DFT results

With r²SCAN+rVV10, we obtain for NaLi7Mg4Cd4Bi8 in #119 a volume per atom of 26.4 Å3/atom.

Calculations on FeO in #131 with r²SCAN+U yield a computed band gap of 1.35 eV.

With r2SCAN, we obtain for the Sr4Ga10Sn13(310) surface in #217 a surface formation energy of 0.62 J m-2.

With r²SCAN+U, we obtain for CaNi2O3(O2) in #59 a crystallographic density Dx of 3.84 g cm⁻³ and a signed distance to the hull of all other phases (positive above) of 124 meV per atom.